1. m-ZrO2, Hf_Zr–Y_Zr pair, charge +1, spin 1, about C1 symmetry, nucleus: O with 3 Zr at 2.09 to 2.40 Å and 1 O at 2.26 Å, 2.68 Å from the atom with the most spin: r2SCAN on HSE06 geometries (remark: in a test radical the isotropic part was over 25% off the all-electron value) ¹⁷O isotropic hyperfine coupling constant -44.9 MHz, electron–nuclear dipolar coupling constant T for ¹⁷O (A∥ = A_iso + 2T) -31.7 MHz